compound, symmetry, system, theory, result, experiment
Na2TaNbO6, "R3, no. 146", -, HSE06@PBE, calculated band gap 4.7 eV, -
Ti2NbVCr2N6, P3m1, 1 + 1 superlattice, GGA-PBEsol, calculated band gap 0.0 eV, -
WVSe2Te2, "P3m1, no. 156", -, r²SCAN, magnetic moment 0.2 μB per atom, -
scandium, "Fm-3m, no. 225", -, GGA-PBEsol, calculated band gap 0.0 eV, "Sc (phase not stated): band gap 0 eV (metallic, no gap)"